Computed values

Zr2Nb2VN5 in P3m1 (on the lattice of Ta2Nb2VN5) was studied in MS-PBEl, where its DOS near EF (about ±0.2 eV) equals 0.333 states/eV per atom.
WMoIrCo in #47 ((001) biaxial strain, ε = -1.2%) was studied in r2SCAN, where its DOS near EF (about ±0.2 eV) equals 0.525 states/eV per atom, its ⟨vF⟩ equals 6.164 10⁵ m/s, its strain-induced change in total energy equals 7.235 meV atom⁻¹ and its average in-plane normal stress (+ tensile, − compressive) equals -6.949 GPa.
Within r2SCAN, Zr₂InAl in #123 is found to have a DOS near EF (about ±0.2 eV) of 0.629 states/eV per atom and a ⟨vF⟩ of 4.264 10⁵ m/s.
Within HISS, cubic ZrAl₃ (pressure: 3 GPa) is found to have a DOS near EF (about ±0.2 eV) of 0.433 states/eV per atom and a ⟨vF⟩ of 7.590 10⁵ m/s.